First-principles data

Calculations on Ga on Al's site next to a vacancy of Al in alpha-Al2O3 (R-3c) (charge 0, spin 3/2, about C1 symmetry, nucleus: Al with 6 O at 1.82 to 1.98 Å, 4.69 Å from the atom with the most spin, mean of 2 alike) with DFT-HSE06 (remark: a state with opposed spins is lower; the ground state is unsure; the isotropic part lacks core polarization) yield an a_iso(²⁷Al) of -8.29 MHz and a ²⁷Al dipolar hyperfine coupling b (A∥ = a_iso + 2b) of 0.48 MHz.